Crystal  Case  Method  Remark  Result
Se–Br pair (neutral atoms, isolated)  lowest electronic state found, spin-unrestricted  scalar-relativistic ωB97M-V  unlike r2SCAN's  net number of unpaired electrons at 0.5 Å 1
elementary step CHCCHCCCHCHO* + O* → CHCCHCCCHCO* + OH* on Ru(10-11)  -  optB88-vdW//rev-vdW-DF2  the same calculation in rev-vdW-DF2 missed its lab check; a lower path, on which other bonds change too, may exist; the barrier may be far too high, as the path may not begin at the reactant's lowest pose  barrier height from the separately adsorbed reactants 1.83 eV